Calculations on an ultrathin sheet of GaInSe2 (bilayer, 180° twist, Se above a hollow site) with PBE0@PBE yield a theoretical minimum direct band gap of 2.315 eV. With HSEsol, we obtain for an ultrathin sheet of ZrSSe (bilayer, 180° twist, S on top of Se) a theoretical band gap E_g of 1.04 eV. With r²SCAN+SOC, we obtain for ThNBr [#129] an atomic volume of 22.6 Å3/atom. Calculations on Fe2Co2PdPtNi2 [Pmmm] (2 + 2 superlattice) with DFT (PBEsol) yield an average DOS within approximately ±0.4 eV of the Fermi level of 0.830 states/eV per atom, a spin polarization near the Fermi level of -47.95 % and a max. atomic spin moment m_s of 2.855 μ_B. Calculations on WMoO6 [#225] (1/1 SL) with LAK (remark: doubtful) yield a direction-averaged hole mass m_h (harmonic mean) of 1.689 m_e. Calculations on WMoS2Te2 [P3m1] with DFT-LDA yield a theoretical band gap E_g of 0.33 eV. Calculations on VO2(R) with r2SCAN meta-GGA yield an average DOS within approximately ±0.4 eV of the Fermi level of 0.454 states/eV per atom, a spin polarization near the Fermi level of 99.30 % and a max. atomic spin moment m_s of 1.115 μ_B. With DFT-LDA, we obtain for Ru2Ni [P-3m1] a theoretical band gap E_g of 0.00 eV.